Simulation summary

We ran HSE06 on Zr on W's site beside a vacancy of Se in free-standing monolayer 2H-WSe2 (remark: not checked against measurements) and found that its formation energy when neutral (from hcp Zr, bcc W and solid Se) is 1.72 eV.